Calculated properties

When the reaction Rh(acac)(cod)* → Rh(acac)* + cod* on Rh(111) precovered with 11.4 Al per nm² (1.57 nm² cell, acac: acetylacetonate, cod: 1,5-cyclooctadiene) is calculated with rev-vdW-DF2 (remark: the layer has a lower arrangement that the search missed; the barrier may be far too high, as the path may not begin at the reactant's lowest pose; the saddle has no imaginary mode on a rigid slab; the surface itself rearranges; the search may have missed a lower arrangement of the layer), the Rh-C bond length in the transition state (breaking bond) is 3.25 Å, the total net Bader charge of the adsorbed species in the TS geometry is -3.91 e and the zero-point energy contribution to the forward activation barrier is -0.05 eV.